r2SCAN gives CoIr5Ga4 [No. 123] a real part ε1 of the complex permittivity for 633 nm light of 3.6 and an imaginary part of the dielectric constant at a wavelength of 633 nm of 21.